## tetragonal Cu2BeGeTe4 in I-4
AMSET without the carriers' screening of phonons (r2SCAN's bands fitted to HSE06's, with spin-orbit coupling) results
AMSET-calculated mobility at 600 K for a hole concentration of 10¹⁹ cm⁻³: 148 cm²/Vs